{"compound": "Mg in fcc Cu (at the Σ5 (001) twist GB)", "system": "occupying Cu lattice sites, 3.13 solutes per nm²", "method": "r2SCAN", "minimum Mg-Cu distance [Å]": 2.69, "Bader charge of the Mg solute [e]": 1.59, "GB expansion along the plane normal, referenced to the clean GB [Å]": 0.14}